DFT results

When ordered In$_{0.375}$Ga$_{0.5}$Al$_{0.125}$Sb (Pm, #6) is calculated with LDA (remark: doubtful: it includes the strain energy of another functional's geometry), the enthalpy of formation is -0.07 eV per atom.

We ran PBEsol on rubidium germanium chloride (Pmn2$_1$, #31) and found that its enthalpy of formation is -1.32 eV per atom.

When AgHg2GaSe2S2 (P1) is calculated with HSE06 (remark: doubtful: it includes the strain energy of another functional's geometry), the enthalpy of formation is -0.43 eV per atom.

We ran LDA on BaSiP$_2$O$_8$ (C2/m, #12) (remark: doubtful: it includes the strain energy of another functional's geometry) and found that its enthalpy of formation is -3.01 eV per atom.